DFT results

formula; space group; case; method; remark; highest zone-center phonon [cm⁻¹]
Al₂Y; P6/mmm, #191; -; MACE-MPA-0 (machine-learned potential); without LO-TO splitting; 342
Ni₂Ru₂Mo; I4mm, #107; +3% shear strain between [001] and [110]; r2SCAN; without LO-TO splitting; 253